Calculated properties

amorphous Ga-Zn oxide (Ga:Zn = 1:5), metal atom (of those within 4 Å) whose 1s level changes most at an O vacancy (charge +2) by HSE06 on r2SCAN geometries (remark: such values missed their lab check; a learned potential made the glass; some sites include a lasting rearrangement of the glass) => arithmetic mean of the unsigned ⁶⁷Zn quadrupole couplings C_Q (eQV_zz/h) at 25 such zinc sites 50.0 MHz, smallest absolute ⁶⁷Zn NQCC (C_Q) of 25 sites with Zn in that position 17.8 MHz, ⁶⁷Zn C_Q magnitude (max of 25 Zn sites) 68.4 MHz, 1σ dispersion in the magnitude of C_Q (e²qQ/h) for ⁶⁷Zn over 25 zinc sites 11.3 MHz, average of abs(C_Q) for zinc-67 over the 18 sites where it is bound to 3 O 53.2 MHz, average of abs(C_Q) for zinc-67 over the 5 sites where it is bound to 4 O 31.3 MHz
a-InGaZnO4 cooled at a rate of 270 × 10¹² K/s, nearest metal to an H on metal at an O vacancy holding one H (charge -1; with two electrons trapped on metals) by r2SCAN meta-GGA (remark: such values missed their lab check; a learned potential made the glass; most sites may ionize in a larger cell; most sites include a lasting rearrangement of the glass; most sites are probably less stable than at charge +1) => arithmetic mean of the unsigned ⁶⁷Zn quadrupole couplings C_Q (eQV_zz/h) at 9 such zinc sites 27.9 MHz, smallest absolute ⁶⁷Zn NQCC (C_Q) of 9 sites with Zn in that position 16.8 MHz, ⁶⁷Zn C_Q magnitude (max of 9 Zn sites) 53.5 MHz, 1σ dispersion in the magnitude of C_Q (e²qQ/h) for ⁶⁷Zn over 9 zinc sites 13.0 MHz
amorphous Ga-Zn oxide (Ga:Zn = 5:1), metal atom (of those within 4 Å) whose 1s level changes most at interstitial H (charge +1) by LAK on r2SCAN geometries (remark: such values missed their lab check; a learned potential made the glass; some sites include a lasting rearrangement of the glass) => average of abs(C_Q) for zinc-67 over the 3 sites where it is bound to 5 O 13.6 MHz, mean absolute ⁷¹Ga quadrupolar coupling constant C_Q over 22 sites where that atom is Ga 20.0 MHz, ⁷¹Ga nuclear quadrupole coupling constant C_Q (smallest absolute value, 22 sites with Ga in that position) 10.2 MHz, magnitude of the strongest ⁷¹Ga NMR quadrupolar coupling C_Q among 22 such Ga sites 33.1 MHz, 1σ spread in the absolute ⁷¹Ga quadrupole coupling constant C_Q across 22 sites where the atom is Ga 6.5 MHz, mean abs. C_Q(⁷¹Ga), 16 GaO_4 sites 21.3 MHz